Simulation summary

With r2SCAN, we obtain for Ni12 Sn3 Ti1 in P4/mmm, No. 123 a permittivity at 633 nm (ε1) of -12 and a permittivity at 633 nm (ε2) of 25.